CCuS₂Sb₂ in P3m1 / HSE06 / lowest ω_opt(Γ) (< 0 if imaginary) -43.52 cm^-1
9R-BaO₃Ru in R-3m, biaxial ε∥ = +1%, (0001) plane / MS1 / DOS near EF (about ±0.4 eV) 0.593 states/eV per atom
AlIrLu in P-62m, lattice parameters set to UIrAl values / optPBE-vdW / DOS near EF (about ±0.2 eV) 0.726 states/eV per atom
BiNaS₂ in Cmmm / B3LYP (remark: doubtful: it includes the strain energy of another functional's geometry) / energy relative to the I41/amd ordering -24.14 meV/atom
Mg₂Se₃Te₂Zn₃ in Cm / TASK / calculated Eg^dir 2.995 eV
Pb6Hg2TeSSe6 in I4mm / MS-B86bl (remark: doubtful: it includes the strain energy of another functional's geometry) / ΔEf -0.3 eV/atom
AlAs₂In₄P₃ in I-4m2, lattice parameters set to In₄AlP₃Sb₂ values / AM05 (remark: doubtful: the gap is so narrow that the bands may be crossed or inverted) / calculated Eg^dir 0.088 eV
MoNiRuW in Pmm2, -0.8% uniaxial deformation along [010] / LDA / DOS near EF (about ±0.2 eV) 0.962 states/eV per atom / mean Fermi velocity ⟨vF⟩ 3.395 10⁵ m/s
HfInRhRu in F-43m / r²SCAN (remark: doubtful) / DOS near EF (about ±0.4 eV) 0.177 states/eV per atom
scheelite-type O₄PbW in I4₁/a, +1% uniaxial deformation along [001] / r²SCAN / hole eff. mass (directional harmonic avg.) 1.453 mₑ / strain energy 0.232 meV/atom / uniaxial tensile stress (negative in compression) 0.677 GPa
C₂H₄P₄ in Cc / r²SCAN+D3(BJ) / lowest ω_opt(Γ) (< 0 if imaginary) 13.28 cm^-1
V4NiGaC2 in P-6m2 / PBEsol / reflectivity at 589 nm 56.92 % / refractive index at 589 nm 3.909 / refractive index at 193 nm 1.754 / k at 193 nm 2.756
AsW in Cmcm, biaxial ε∥ = +3%, (001) plane / r²SCAN / distance from As to its farthest first-shell neighbor 2.926 Å / out-of-plane strain normal to (001) -3.582 %
As₃GaIn₂ in C2/m, lattice parameters set to In₂GaSb₃ values / PBEsol+D3(BJ) / DOS near EF (about ±0.4 eV) 0.423 states/eV per atom
ordered Ge₀.₅Si₀.₅O₂ in Cmmm, lattice parameters set to SnSiO₄ values / HSE06 / calculated Eg^dir 2.958 eV
Au₃BaNi₂ in P6/mmm / r²SCAN / average volume per atom 19 Å^3/atom
Rh2O3(II)-type Ga₂O₃ / PBE0 / calculated Eg^dir 5.143 eV [measured: Ga2O3 (β, C2/m): smallest direct gap = 4.9 eV (ARPES)]
Al₃As₂In₃Sb₄ in P3m1 / HSE06 / calculated energy band gap 0.4 eV
CSe₂ in P4₂/mnm / HSE06+D3 / calculated Eg^dir 3.258 eV
ordered Cd₀.₅Zn₀.₅S in P3m1 / LDA / hole eff. mass (directional harmonic avg.) 0.436 mₑ
AsO₈SbSc₂ in Cmmm / HSE06 / calculated Eg^dir 2.998 eV
BiS₂Sb₃Se₂Te₂ in Pm, -3.6% uniaxial deformation along [100] / rev-vdW-DF2 / strain energy 6.744 meV/atom / uniaxial tensile stress (negative in compression) -2.018 GPa
HgSSeZn in P3m1, -4.5% equibiaxial strain in (10-10), other strain components zero / r²SCAN / lowest ω_opt(Γ) (< 0 if imaginary) 20.73 cm^-1
CaO₃Zn₂ in Immm, pressurized to 5 GPa / MACE-MPA-0 (machine-learned potential) / average volume per atom 12 Å^3/atom
Ba₂O₃Zn in P-3m1 / HSE06 / ΔEf -2.0 eV/atom
CuAg3V4O12 in Immm, +1.5% biaxial strain in the (001) plane / PBEsol / distance from Cu to its farthest first-shell neighbor 2.015 Å / out-of-plane strain normal to (001) -1.285 %
C₃SiTaV in P3m1, +0.5% uniaxial deformation along [1-100] / r²SCAN / calculated energy band gap 0.0 eV
15R-SZn in R3m, biaxial ε∥ = +4.5%, (0001) plane / r²SCAN / CBM effective mass 0.19 mₑ [measured: unstrained SZn (hexagonal (C6v)): electron mass = 0.28 m_e (single crystal)]
CoNi3Al4 in P4/mmm / PBEsol / calculated energy band gap 0.0 eV
Ga₅RuU in P4/mmm / HSE06 (remark: not the ground state; doubtful) / average volume per atom 18 Å^3/atom
MgScRhPt in F-43m / PBEsol+DMFT / largest long-lived d-shell local moment in the paramagnetic state 0.053 Bohr magnetons / max. d-shell μ_inst 1.094 Bohr magnetons / quasi-particle mass in units of the bare band mass 1.057
Ba2Ca2SbBiSe in I4mm / PET-MAD-S 1.6 (machine-learned potential) / lowest ω_opt(Γ) (< 0 if imaginary) 37.70 cm^-1